{"formula": "Ba2Zn2O2SeTe", "sg": "P3m1", "xc": "DFT (PBEsol)", "formation enthalpy [eV atom⁻¹]": -1.72}
{"formula": "KSePS", "sg": "Cc", "xc": "DFT (PBEsol)", "polycrystalline transverse sound velocity [km s⁻¹]": 1.441, "ΘD (elastic) [K]": 157.6}
{"formula": "ScZrRuCo", "sg": "P4mm", "xc": "PET-OMat-S (machine-learned potential)", "bulk modulus K [GPa]": 139}
{"formula": "ZrTe4", "sg": "P4/mcc", "xc": "DFT (PBEsol)", "remark": "without LO-TO splitting", "ω_max(Γ) [cm-1]": 223}
{"formula": "Sc4GeSe2Te", "sg": "P2/m", "xc": "r2SCAN meta-GGA", "ρ [g/cc]": 5.100, "average nearest-neighbour interatomic distance [Å]": 2.746, "a [Å]": 6.820, "lattice constant b [Å]": 3.936, "cell length c [Å]": 6.915, "interaxial angle β in the conventional cell [degrees]": 109.3}
{"formula": "CSe2", "sg": "Cmce", "xc": "SCAN+rVV10", "cell volume per atom [Å³ per atom]": 28.3}
{"formula": "C6N6O3", "sg": "P6_3/m", "case": "at 2 GPa", "xc": "rVV10", "min. optical phonon freq. at Γ (imag. as negative) [cm-1]": 75.65}
{"formula": "TlGa2Al3As6", "sg": "P3m1", "xc": "PBEsol+SOC", "formation enthalpy [eV atom⁻¹]": -0.27}